DFT results

Crystal  System  Method  Remark  Result
ferroelectric orthorhombic hafnia  N replacing O neighboring a vacancy on the O sublattice, charge 0, spin 1/2, on the O site with 3 Hf at a mean 2.10 Å and the O site with 4 Hf at a mean 2.18 Å, about C1 symmetry, nucleus: O with 4 Hf at 2.13 to 2.29 Å, 2.13 Å from the atom with the most spin  r2SCAN on HSE06 geometries  the electron may be partly the host's own; in a test radical the isotropic part was over 25% off the all-electron value  isotropic ¹⁷O hyperfine coupling a -15.2 MHz; axial ¹⁷O hyperfine coupling b (A∥ = a + 2b) -2.23 MHz
α-quartz silicon dioxide  Ga replacing Si neighboring P replacing Si, charge -1, spin 1/2, about C1 symmetry, nucleus: O with 1 P at 1.60 Å and 1 Si at 1.61 Å, 1.6 Å from the atom with the most spin  DFT-HSE06  this charge is never the stable one  isotropic ¹⁷O hyperfine coupling a -26.8 MHz; axial ¹⁷O hyperfine coupling b (A∥ = a + 2b) -4.12 MHz; quadrupole coupling eQVzz/h of ¹⁷O -7.58 MHz; field-gradient asymmetry η 0.27; net spin on the atom (in its Voronoi cell) 0.026 electrons; net s spin on the atom (in its PAW sphere) 0.003 electrons